DFT results

1. SrPdAuSn2 (P4/nmm): r²SCAN reflectance at 450 nm 53 %, reflectance at 550 nm 66 %, reflectance at 633 nm 68 %, reflectance at 650 nm 68 %